Calculated properties

Formula	Case	Functional	Remark	ΔΔE_TS (covered − clean, each vs. gas phase) [eV]
(CH₃)₂NNH₂(a) → N(CH₃)₂(a) + NH₂(a) on Ru(0001) precovered with 4.9 × 10¹⁴ C₂H₅/cm²	1.02 nm² cell	RPBE//rev-vdW-DF2	the layer has a lower arrangement that the search missed; the barrier may be too high, as the path starts above the reactants' lowest state; the search may have missed a lower arrangement of the layer	1.76